DFT results

La4AsPTe2 (Pmm2, no. 25), biaxially strained by -3% in the (001) plane by HSE06 hybrid DFT → cell volume per atom 30.0 Å³/atom
cubic perovskite SrTaO3, biaxially strained by +4.5% in the (110) plane, cell otherwise fixed by HSE06 hybrid DFT → DOS near EF (about ±0.2 eV) 0.212 states/eV per atom, strain energy per atom 67.67 meV/atom, mean in-plane stress (negative in compression) 16.61 GPa